Computed values

A surface Zr atom (bonded to 6 O, and to C of the adsorbate; 1.8 Å below the adsorbate-free surface's top heavy atom) beside reacted CF2 (split into CHFO (with OH from the slab, on Zr) and F (on Zr)) on hydroxylated m-ZrO2(-111) at a bridging OH coverage of 4.5 nm⁻² (surface coverage 0.75 nm⁻²) was studied in PBEsol ΔSCF on r2SCAN+rVV10 geometries (remark: its lab check passed, but had no case like this; its calibration, in a metal, may not carry over; other products may be lower; less sure for a transition metal in a compound), where its Zr 3d5/2 core ionization energy (relative to the vacuum level of the surface with no adsorbate, calibrated using one experimental peak) equals 185.76 eV.